When a neutral Se vacancy (site 2 of 9) in Pt5SSe9 in P3m1 (60-atom cell) is calculated with rVV10, the density of electronic states g(E) within roughly 0.4 eV on either side of the Fermi level is 0.299 states/eV per atom.
When Ga incorporated on the Pt sublattice in Sr₃CoPtO₆ in R3̄c, no. 167 (1 in every 4 substituted) is calculated with AK13, the net spin magnetization integrated over the cell is 13 μB and the maximum atom-resolved spin moment is 2.725 μB.
When Ir incorporated on the In sublattice in A15 Nb₃In (1 in every 8 substituted) is calculated with HSE06 hybrid DFT, the density of electronic states g(E) within roughly 0.4 eV on either side of the Fermi level is 0.914 states/eV per atom.
When the (110) surface of HfFeRhAl in F-43m (10.8 Å film) is calculated with DFT (PBEsol), the calculated electronic band gap is 0.00 eV.